Calculated properties

r2SCAN meta-GGA gives YIrF6 (R-3) an electrons per atom (filled shells, Y 4d) of 0.9, a band centre from the valence band top (filled shells, Y 4d) of -5.70 eV, an electrons per atom (filled shells, Ir 5d) of 6.9, a band centre from the valence band top (filled shells, Ir 5d) of -1.71 eV, an electrons per atom (filled shells, F 2p) of 5.6 and a band centre from the valence band top (filled shells, F 2p) of -5.14 eV.